Simulation summary

clean monoclinic HfO₂(1̄11) surface, surface Hf atom (bonded to 5 O, and to F of the adsorbate; 1.0 Å below the adsorbate-free surface's top heavy atom) beside the adsorbed product of the step WF5* → WF4* + F* (earlier: WF6 dissociates at its bond to F), coverage 0.76 per nm² by r2SCAN+rVV10 (remark: the product may have lower forms) => shortest bond length Hf-O 1.97 Å, longest bond length Hf-O 2.17 Å, bond length Hf-F (to the adsorbate) 2.14 Å